Computed values

tetragonal IrRuYSi2 (I-4m2), point defect V_Ru^0, 25-atom supercell, elemental reference states by HSE (remark: doubtful: it includes the strain energy of another functional's geometry) -> defect formation energy 2.76 eV
rhombohedral AgMgCl3 (R-3), point defect V_Cl^0, 40-atom supercell, elemental reference states by r2SCAN+D4 -> defect formation energy 3.78 eV
trigonal BiRu2O6 (P-31m), point defect V_Ru^0, 27-atom supercell, elemental reference states by AM05 (remark: doubtful: it includes the strain energy of another functional's geometry) -> defect formation energy 3.29 eV
Na2CS3 (C2/c), neutral Li interstitial, 36-atom cell, from the pure elements by DFT-LDA (remark: doubtful: it includes the strain energy of another functional's geometry) -> defect formation energy -0.96 eV
monoclinic HfSi2O6 (C2/c), point defect V_O^0 (site 1 of 3), 36-atom supercell, elemental reference states by MACE-MPA-0 (machine-learned potential) -> defect formation energy 6.32 eV
rhombohedral InTi3S6 (R-3), point defect V_In^0, 40-atom supercell, elemental reference states by HSE (remark: doubtful: it includes the strain energy of another functional's geometry) -> defect formation energy 0.20 eV
orthorhombic Cd3S2Se (Immm), point defect H_i^0, 30-atom supercell, elemental reference states by SevenNet-0 (machine-learned potential) -> defect formation energy 0.43 eV
rhombohedral Ru2SnPbO6 (R3), point defect V_Ru^0 (site 2 of 2), 30-atom supercell, elemental reference states by r²SCAN (remark: doubtful: a reported test of magnetic order or of stability may not show what is said of it) -> defect formation energy -0.41 eV
trigonal Bi2Ti6N (P-3m1), point defect Bi_i^0, 27-atom supercell, elemental reference states by GGA-PBEsol -> defect formation energy 4.72 eV
monoclinic In8PAs3Sb4 (Pm), point defect V_As^0 (site 3 of 3), 32-atom supercell, elemental reference states by r2SCAN+D3(BJ)-ATM -> defect formation energy 2.61 eV
monoclinic SnSi6 (C2/m), point defect H_i^0, Si-rich environment, 42 atoms per supercell by SCAN+rVV10 (remark: doubtful: it includes the strain energy of another functional's geometry) -> defect formation energy 1.54 eV
monoclinic HfSeTe (Cm), point defect Hf_Te^0 (site 3 of 3), 27-atom supercell, elemental reference states by HSE06+D3(BJ) (remark: doubtful: it includes the strain energy of another functional's geometry) -> defect formation energy 4.01 eV
tetragonal Ga3CuIr4La2 (P-4m2), point defect V_Ir^0 (site 2 of 3), 30-atom supercell, elemental reference states by AM05 (remark: doubtful: it includes the strain energy of another functional's geometry) -> defect formation energy 1.39 eV
cubic La3CaSe4 (Pm-3m), point defect Ca_Se^0 (next to 6 La), 32-atom supercell, elemental reference states by r2SCAN+SOC (remark: doubtful: it includes the strain energy of another functional's geometry) -> defect formation energy 7.58 eV
tetragonal GaCuZr4 (I422), point defect Cu_Zr^0, 24-atom supercell, elemental reference states by MACE-MPA-0 (machine-learned potential) (remark: doubtful: it relaxed to a cell whose proportions differ from the given one's by over 8%) -> defect formation energy 1.12 eV
orthorhombic InZn2Mg5 (Fmmm), point defect O_i^0, 32-atom supercell, elemental reference states by vdW-DF (remark: doubtful: it includes the strain energy of another functional's geometry) -> defect formation energy -4.70 eV